Computed values

Q: What does r²SCAN give for LaTi2Ir2 (I4/mmm)?
A: The N(E_F) including spin-orbit coupling is 1.13 per eV per atom and the E_coh (SOC) is 6.06 eV/atom.

Q: What does r2SCAN+rVV10 give for Ba2GaSiP (P21/m)?
A: The occupied Si 3p band centre relative to the VBM is -1.48 eV, the P 3p orbital occupancy per atom is 4.6 and the occupied P 3p band centre relative to the VBM is -1.84 eV.

Task: estimate the r2SCAN + SOC result for C4H4Al2Br6N2 (P2_1/c).
Answer: valence-band spin-splitting energy 0.00 meV, spin-splitting parameter α of the valence band 0.00 eV Å, spin splitting of the conduction band 0.00 meV and spin-splitting coefficient α for conduction electrons 0.00 eV Å

Q: What does r²SCAN give for Ti3VS6 (P-31c)?
A: The bulk/shear modulus ratio is 1.28, the longitudinal speed of sound is 6.54 km s⁻¹, the S-wave velocity V_S is 4.05 km s⁻¹, the average sound speed v_avg is 4.46 km s⁻¹, the Debye temperature is 510 K and the minimum lattice thermal conductivity is 1.2 W/(m K).

Q: What does r²SCAN give for CaPt2GaSn (P4/nmm)?
A: The E_form is -0.8 eV/atom.

Task: estimate the r2SCAN+rVV10 result for VP5O15 (P2_1/m).
Answer: P–O nearest-neighbor distance 1.45 angstrom and V–O nearest-neighbor distance 1.82 angstrom

Q: What does HSE06 give for AgRuCl6 (R-3)?
A: The calculated E_g (direct) is 1.03 eV.

Task: estimate the r2SCAN+rVV10 result for Bi3ScSe6 (P2_1/m).
Answer: Bi 6s orbital occupancy per atom 1.9, occupied Bi 6s band centre relative to the VBM -10.65 eV, Bi 6p orbital occupancy per atom 2.3, Sc 3d orbital occupancy per atom 1.6, Se 4p orbital occupancy per atom 4.6 and occupied Se 4p band centre relative to the VBM -2.64 eV

Q: What does r²SCAN give for Li2AuBi (F-43m)?
A: The R(450 nm) is 43 %, the R(550 nm) is 38 %, the R(633 nm) is 40 % and the R(650 nm) is 39 %.

Task: estimate the r²SCAN result for La2MgIr4Ga3 (P-4m2).
Answer: wavelength at the reflectance minimum 560 nm and reflectance R(λ_dip) 51 %

Q: What does r²SCAN give for Sc10Ga3Te3 (P-62m)?
A: The product of resistivity and electron mean free path along the least favourable axis is 43.6 ×10⁻¹⁶ Ω m².

Q: What does r²SCAN give for LiLu2OsO6 (P21/c)?
A: The cell volume per atom is 11 Å^3/atom.